DFT results

According to r2SCAN+rVV10, the band of the symmetric C-H stretch of CH3 bonded to O (3 modes per cell) at the reacting site before the step O-Hf(OMe)3* → O-HfH(OMe)2* + H2C=O (earlier: Hf(OMe)4 monomer binds at O-H and loses OMe as MeOH) on OH-terminated α-cristobalite SiO2(101) with 4.9 single Si-OH groups per nm² (supercell cross-section 1.6 nm²) (remark: such values missed their lab check in r2SCAN+rVV10) has a lower end of the band's harmonic frequency range of 2985 1/cm and a position of the band's highest-lying mode in the harmonic approximation of 2991 1/cm.